DFT results

GLLB-SC run on CuBS2 (space group I-42d, no. 122), under biaxial strain of +1.2% in the (001) plane finished: direction-averaged hole mass m_h (harmonic mean) = 0.585 mₑ
DFT (r2SCAN) run on antifluorite Mg2Ge (space group Fm-3m) finished: volume per atom = 21.4 Å³/atom
HSE06@PBE run on GeSi2N4 (space group I-42d, no. 122) finished: computed minimum direct band gap = 4.759 eV
DFT (LDA) run on Li2TiTeO6 (space group R3), on the lattice of Li2ZrTeO6 (remark: doubtful) finished: direction-averaged hole mass m_h (harmonic mean) = 3.809 mₑ